crystal, symmetry, functional, result
K2BiNbO6, "R-3, No. 148", r2SCAN, bulk modulus 71 GPa
La4Bi2O, "I4/mmm, No. 139", r2SCAN+rVV10, net moment 0.43 μB per atom